chalcopyrite CuBSe₂, Ge substitutional on B, 1 out of 8
functional: HSE06
calculated occupied-unoccupied gap: 0.000 eV

Pb₄AsSbBr₂ in P2/m, No. 10, I substitutional on Br (site 2 of 2), 1 out of 8
functional: HSE12
calculated occupied-unoccupied gap: 0.050 eV

MoBr₄ in C2/m, No. 12, neutral vacancy on the Br sublattice (site 2 of 3), 30 atoms per supercell
functional: rVV10
calculated occupied-unoccupied gap: 0.000 eV

C40 CrSi2 in P6222, Bi substituting for Cr, 1 in 9
functional: r2SCAN
calculated occupied-unoccupied gap: 0.000 eV